Calculated properties

| compound | space group | case | functional | remark | result | experiment |
|---|---|---|---|---|---|---|
| orthorhombic La₂PtAs(001) slab | Cmcm | 8.7 Å thick film | DFT-PBEsol | - | workfunction 3.06 eV | - |
| trigonal Rb₂YScS₄(11-20) slab | P-3m1 | 5.9 Å thick film | DFT-r2SCAN | - | ionization potential (IP) 4.27 eV | - |
| trigonal InGaSeTe | P3m1 | neutral Se vacancy (site 2 of 3), relative to the pure elements, supercell of 36 atoms | DFT (LDA) | doubtful: it includes the strain energy of another functional's geometry | formation energy E_f 2.91 eV | - |
| tetragonal YB₄ | P4/mbm | Ca substitutional on Y, 1 in every 8 substituted | DFT-HSE06 | - | mean density of states in a window of roughly ±0.4 eV centred on EF 0.103 states/eV per atom | - |
| Na2Li2CaBi2 | R-3m | P substituting for Bi, 1 in 8 | r²SCAN+SOC | - | substitutional energy -0.14 eV | - |
| Pd2AgAuZn | Cmcm | - | DFT-HSE06 | - | K0 133 GPa | - |
| Tl3ClBr2 | C2/m | S substituting for Cl, 1 in 5 | WC | - | calculated widest band gap in the vicinity of the Fermi level 1.725 eV; calculated HOMO-LUMO energy gap ΔEHL 0.000 eV | - |
| tetragonal K₂CuO₂(110) slab | I4/mmm | 10.9 Å thick film | PBEsol+U | - | mean density of states in a window of roughly ±0.2 eV centred on EF 0.559 states/eV per atom; degree of spin polarisation around EF -99.54 %; maximum atom-resolved spin moment 0.390 μ_B | - |
| trigonal V₂W(10-10) slab | P-3m1 | 7.3 Å thick film | r²SCAN+D3(BJ) | - | surface energy σ 3.66 J/m2 | - |
| tetragonal LiCuAl₂Se₄ | I-4 | - | rev-vdW-DF2 | - | calculated widest band gap in the vicinity of the Fermi level 1.728 eV; calculated HOMO-LUMO energy gap ΔEHL 1.728 eV | - |
| trigonal La₃Sb₂S | P-3m1 | neutral Sb self-interstitial, relative to the pure elements, supercell of 24 atoms | PET-OMAD-S (machine-learned potential) | - | formation energy E_f 1.20 eV | - |
| cubic Li₂O | Fm-3m | Re substitutional on Li, dopant: Re, 3.85% | MS1 | - | calculated widest band gap in the vicinity of the Fermi level 2.240 eV; calculated HOMO-LUMO energy gap ΔEHL 1.137 eV | undoped Li2O (Fm-3m): band gap = 8.0 eV (single crystal) |
| trigonal Ba₃ZrTi₂O₉ | P-3m1 | neutral F interstitial defect, 30 atoms per supercell | DFT-PBEsol | - | calculated widest band gap in the vicinity of the Fermi level 1.604 eV; calculated HOMO-LUMO energy gap ΔEHL 0.000 eV | - |
| tetragonal Hf₅Te₄ | I4/m | La substitutional on Hf (13-fold site), dopant: La, 10% | mBEEF | - | mean density of states in a window of roughly ±0.4 eV centred on EF 0.657 states/eV per atom | - |
| cubic Hf₂RuRh | Fm-3m | - | MS-PBEl | - | mean density of states in a window of roughly ±0.4 eV centred on EF 0.734 states/eV per atom | - |
| L12 VCo₃(311) slab | - | 5.2 Å thick film | DFT-PBEsol | doubtful | surface energy σ 3.53 J/m2 | - |